4H-SiC, platinum interstitial defect (Pt_i), 4H polytype, charge -1, spin 1/2, about C1 symmetry, nucleus: Si with 2 C at 1.81 to 1.85 Å, 1 Pt at 2.13 Å and 2 Si at 2.54 to 2.57 Å, with the most spin by DD-PBE0 on HSE06 geometries (remark: the isotropic part lacks core polarization) -> isotropic ²⁹Si hyperfine coupling a -315 MHz, axial ²⁹Si hyperfine coupling b (A∥ = a + 2b) -41.1 MHz
diamond cubic Si, zinc–nickel complex (Zn_Si–Ni_i), charge -1, spin 1/2, about Cs symmetry, nucleus: Si with 1 Ni at 2.32 Å, 3 Si at 2.33 to 2.36 Å and 1 Zn at 2.52 Å, 2.32 Å from the atom with the most spin, mean of 2 alike by DD-PBE0 on HSE06 geometries (remark: the isotropic part lacks core polarization) -> isotropic ²⁹Si hyperfine coupling a -32.4 MHz, axial ²⁹Si hyperfine coupling b (A∥ = a + 2b) -16.3 MHz